Computed values

Within band alignment (HSE06, as a correction to r2SCAN), the (010) surface of Tb2GaAlO6 in P21/c (against: SiC) (remark: about 0.5 eV less on a face of like energy; 4f levels left out) is found to have a HSE06 hole injection barrier from cubic SiC of 1.19 eV and a HSE06 limiting barrier height for carriers from cubic SiC at the most stable facet of 1.19 eV.